First-principles data

HSE gives C9H16N2O4S (space group P2_1, no. 4) a calculated band gap of 6.27 eV. r²SCAN predicts that YScAl2 (space group P4/mmm, no. 123) has a field gradient Vzz (Y) of -1.69 ×10²¹ V/m², a field gradient's asymmetry (Y) of 0.00, a field gradient Vzz (Sc) of 0.52 ×10²¹ V/m², a field gradient's asymmetry (Sc) of 0.00, a quadrupole coupling size (Sc) of 2.75 MHz and a highest NQR line (Sc) of 0.589 MHz. r2SCAN+rVV10 gives CsCe2CuS4 (space group Cmcm) a quadrupole coupling size (Cu) of 12.2 MHz and a highest NQR line (Cu) of 6.12 MHz. r²SCAN gives RuO(SO4) (space group C2/c, no. 15) a hole mass (at 2° from c) of 0.22 m_e, a hole mass (at 2° from the normal to the bc plane) of 12 m_e and a hole mass (along b) of 16 m_e.